crystal, system, theory, remark, result
amorphous 5:1:6 indium-gallium-zinc oxide, "O atom (bonded to 3 In and 1 Zn at 2.15 to 2.33 Å), quenched, defect-free, sample ID 5", r2SCAN with semicore states, such values missed their lab check; a learned potential made the glass, ¹⁷O quadrupole coupling C_Q (eQV_zz/h) 3.52 MHz
bare monoclinic-phase ZrO2 (-111) substrate, "C atom (bonded to 3 H and N; C-N 1.46 Å; one of 7 alike) of intact adsorbed Ti(NMe2)4, coverage 0.75 × 10¹⁴ cm⁻²", PBEsol ΔSCF on r2SCAN+rVV10 geometries, not checked against measurements, "C 1s binding energy shift with respect to C bonded to 3 H and N in gaseous tetrakis(dimethylamido)titanium, average of 8 such atoms -0.53 eV"